Calculated properties

We ran ωB97M-V//ωB97X-D3(BJ) on the gas-phase dissociative ionization e⁻ + SiMe(OMe) → SiMe + OCH3⁺ (rearranged) + 2 e⁻ (remark: not checked against measurements) and found that its thermochemical threshold E_th(0 K) is 11.91 eV.
When gas-phase negative ion formation via e⁻ + RhBr₂ → RhBr⁻ + Br is calculated with B2GP-PLYP-D3(BJ)//ωB97X-D3(BJ) (remark: not checked against measurements), the thermochemical threshold E_th(0 K) is 0.75 eV.
When O⁻ formation from gaseous SnO₂ by electron-induced ion-pair dissociation, leaving SnO⁺ is calculated with r2SCAN-D4//ωB97X-D3(BJ) (remark: not checked against measurements), the thermochemical threshold E_th(0 K) is 10.71 eV.
We ran B2GP-PLYP-D3(BJ)//ωB97X-D3(BJ) on the gas-phase dissociative electron attachment e⁻ + AlH2(OtBu) → AlH2⁻ + OtBu (remark: not checked against measurements) and found that its thermochemical threshold E_th(0 K) is 4.13 eV.
We ran PBE0-D3(BJ)//ωB97X-D3(BJ) on electron-impact cracking of SF₂Cl gas to SF₂⁺ + Cl + 2e⁻ (remark: not checked against measurements) and found that its thermochemical threshold E_th(0 K) is 11.23 eV.
When gas-phase negative ion formation via e⁻ + HfH₂Cl → HfH₂⁻ + Cl is calculated with PBE0-D3(BJ)//ωB97X-D3(BJ) (remark: not checked against measurements), the thermochemical threshold E_th(0 K) is 4.86 eV.
When the gas-phase dissociative ionization e⁻ + PbCl2 → PbCl⁺ + Cl + 2 e⁻ is calculated with PBE0-D3(BJ)//ωB97X-D3(BJ) (remark: not checked against measurements), the thermochemical threshold E_th(0 K) is 10.83 eV.
When Cl⁻ formation from gaseous HfOCl₂ by electron-induced ion-pair dissociation, leaving HfOCl⁺ is calculated with r2SCAN-D4//ωB97X-D3(BJ) (remark: not checked against measurements), the thermochemical threshold E_th(0 K) is 9.10 eV.
We ran PBE0-D3(BJ)//ωB97X-D3(BJ) on the gas-phase ion-pair formation e⁻ + AlHMeCl → AlMeCl⁺ + H⁻ + e⁻ (remark: not checked against measurements) and found that its thermochemical threshold E_th(0 K) is 9.80 eV.
When the gas-phase dissociative ionization e⁻ + PtCp(OH) → Pt(OH)⁺ + Cp + 2 e⁻ is calculated with PBE0-D3(BJ)//ωB97X-D3(BJ) (remark: not checked against measurements), the thermochemical threshold E_th(0 K) is 12.53 eV.
We ran ωB97M-V//ωB97X-D3(BJ) on the gas-phase dissociative ionization e⁻ + NO3 → NO2 + O⁺ + 2 e⁻ (parent molecule: the neutral radical of the nitrato ligand) (remark: not checked against measurements; unsure, as CCSD(T) disagrees) and found that its thermochemical threshold E_th(0 K) is 15.84 eV.
When the gas-phase dissociative electron attachment e⁻ + S(OMe)2 → S(OMe)⁻ + OCH3 is calculated with ωB97M-V//ωB97X-D3(BJ) (remark: not checked against measurements), the thermochemical threshold E_th(0 K) is 1.05 eV.
When the gas-phase ion-pair formation e⁻ + ZrCpBr → ZrCp⁺ + Br⁻ + e⁻ is calculated with B2GP-PLYP-D3(BJ)//ωB97X-D3(BJ) (remark: not checked against measurements), the thermochemical threshold E_th(0 K) is 7.24 eV.
When gas-phase negative ion formation via e⁻ + RuO₃F → RuO₂F⁻ + O is calculated with CCSD(T)//ωB97X-D3(BJ) (remark: not checked against measurements; some of this molecule's thresholds have a large triples correction), the thermochemical threshold E_th(0 K) is 0.15 eV.
We ran PBE0-D3(BJ)//ωB97X-D3(BJ) on the gas-phase dissociative electron attachment e⁻ + GeMe(NH2)3 → GeMe(NH2)2 + NH2⁻ (remark: not checked against measurements) and found that its thermochemical threshold E_th(0 K) is 3.06 eV.
When the gas-phase dissociative ionization e⁻ + RuCpEt(CO)2 → RuCp(CO)2⁺ + C2H5 + 2 e⁻ is calculated with r2SCAN-D4//ωB97X-D3(BJ) (remark: not checked against measurements), the thermochemical threshold E_th(0 K) is 9.10 eV.